Simulation summary

* intermetallic TiPt8 (space group I4/mmm, no. 139): r²SCAN (remark: not checked against measurements) PDOS_Ti-s(EF)/ΣPDOS(EF) 1 %, Ti d-orbital share of the PDOS at EF 3 %, PDOS_Pt-s(EF)/ΣPDOS(EF) 4 %, Pt-p fraction of the projected DOS at the Fermi energy 2 %, Pt d-orbital share of the PDOS at EF 91 %
* yttrium nickel germanide (YNi2Ge2) (space group I4/mmm, no. 139): r²SCAN (remark: not checked against measurements) PDOS_Y-s(EF)/ΣPDOS(EF) 1 %, Y d-orbital share of the PDOS at EF 23 %, PDOS_Ni-s(EF)/ΣPDOS(EF) 1 %, Ni-p fraction of the projected DOS at the Fermi energy 2 %, Ni d-orbital share of the PDOS at EF 50 %, PDOS_Ge-s(EF)/ΣPDOS(EF) 2 %
* intermetallic Cu3Al (space group Pmmn, no. 59), with the a axis shorter than b: r²SCAN (remark: not checked against measurements) PDOS_Al-s(EF)/ΣPDOS(EF) 7 %, Al-p fraction of the projected DOS at the Fermi energy 34 %, PDOS_Cu-s(EF)/ΣPDOS(EF) 15 %, Cu-p fraction of the projected DOS at the Fermi energy 14 %, Cu d-orbital share of the PDOS at EF 29 %
* yttrium ruthenium silicide (YRu2Si2) (space group I4/mmm, no. 139): r²SCAN (remark: not checked against measurements) PDOS_Y-s(EF)/ΣPDOS(EF) 1 %, Y-p fraction of the projected DOS at the Fermi energy 2 %, Y d-orbital share of the PDOS at EF 25 %, PDOS_Si-s(EF)/ΣPDOS(EF) 3 %, Si-p fraction of the projected DOS at the Fermi energy 16 %, Si d-orbital share of the PDOS at EF 1 %
* intermetallic NbIr (space group Pmma, no. 51): r²SCAN (remark: not checked against measurements; the lattice has imaginary phonons at 295 K in one or more functionals) PDOS_Nb-s(EF)/ΣPDOS(EF) 4 %, Nb-p fraction of the projected DOS at the Fermi energy 2 %, Nb d-orbital share of the PDOS at EF 61 %, PDOS_Ir-s(EF)/ΣPDOS(EF) 2 %, Ir-p fraction of the projected DOS at the Fermi energy 4 %, Ir d-orbital share of the PDOS at EF 27 %
* lutetium nickel silicide (LuNi2Si2) (space group I4/mmm, no. 139): r²SCAN (remark: not checked against measurements) PDOS_Lu-s(EF)/ΣPDOS(EF) 1 %, Lu d-orbital share of the PDOS at EF 22 %, PDOS_Ni-s(EF)/ΣPDOS(EF) 1 %, Ni-p fraction of the projected DOS at the Fermi energy 2 %, Ni d-orbital share of the PDOS at EF 48 %, PDOS_Si-s(EF)/ΣPDOS(EF) 2 %
* hexagonal close-packed metallic lead: r²SCAN (remark: not checked against measurements; the lattice has imaginary phonons at 295 K in one or more functionals) PDOS_Pb-s(EF)/ΣPDOS(EF) 11 %, Pb-p fraction of the projected DOS at the Fermi energy 87 %, Pb d-orbital share of the PDOS at EF 2 %
* Heusler LiRhGa2: r²SCAN (remark: not checked against measurements) Ga-p fraction of the projected DOS at the Fermi energy 49 %, Ga d-orbital share of the PDOS at EF 1 %